First-principles data

- MoBaF6, thin film exposing the (11-20) face, thickness: approx. 11 Å, indexing: ordered cell: PBEsol work function 4.97 eV
- RhRuBaP2 in I-4m2, (100) face, 4.0 Å slab: r²SCAN work function 4.28 eV
- LaY3In2, (110) film, about 9 Å thick ({10-10} on the underlying hexagonal axes), with Pb for the outermost In: HSE06 work function 3.45 eV
- V2Te3 in C2/m, nanosheet, number of layers: 1: LDA work function 4.84 eV
- PdSrP in P2_13, (001) face, 12.7 Å slab: r²SCAN work function 3.56 eV
- Ir2CaB2, thin film exposing the (010) face, roughly 9 Å in thickness, outermost Ca sites occupied by Sr: HSE12s work function 4.05 eV
- Ag2AuS2 in I4/mmm, (101) face, 7.2 Å slab: HSE06 work function 5.82 eV
- TaTi2Ge2 in P4/mbm, (100) face, 13.5 Å slab: HSE03+SOC work function 4.20 eV
- Mo6WNb2 in C2/m, (110) face, 8.4 Å slab: BEEF-vdW work function 4.18 eV
- Cu9ScCa2 in C2/m, (100) face, 4.1 Å slab: PBEsol work function 3.39 eV
- Al4RhY2Ge2 in I4/mmm, (101) face, 8.1 Å slab: r²SCAN work function 3.98 eV
- Ge3Se4 in C2/m, (110) face, 10.7 Å slab: HSE06 work function 5.07 eV